Simulation summary

- lone Ta atom on a substrate-free h-BN monolayer with a four-atom hole left by taking out one N and its three nearest neighbours: rev-vdW-DF2 on r2SCAN+rVV10 geometries (remark: the same calculation in r2SCAN+rVV10 missed its lab check) E$_{sheet}$ + E$_{free}$ atom − E$_{sheet}$+atom at the most stable site 12.97 eV, energy at the most stable site relative to an adatom on the pristine sheet -12.30 eV